First-principles data

Compound, Space group, System, Functional, Remark, Result
Ni2SnZr2(100) surface, No. 136, 3.5 Å thick, hybrid DFT (HSE06), doubtful: it includes the strain energy of another functional's geometry, surface formation energy 2.01 J m⁻²
CaPt2AuO6, C2/m, -, DFT (r2SCAN), -, DOS near E_F (about ±0.4 eV) 0.255 states/eV per atom